{"formula": "W-terminated WC(0001), bare", "case": "HfCl4 adsorbed on a full inhibitor layer of (dimethylamino)trimethylsilane (bound by SiMe3(NMe2) → SiC4H12N* + CH3*; 1.1 per nm²), supercell area of 0.88 nm²", "xc": "r2SCAN+rVV10", "closest Cl···W contact, Cl of the molecule to W of the surface [Å]": 2.57, "closest Hf···W contact, Hf of the molecule to W of the surface [Å]": 2.87, "z-position of the precursor Hf relative to the top heavy atom of the undisturbed layer [Å]": -0.8, "net Bader charge of the adsorbed molecule [e]": -0.75}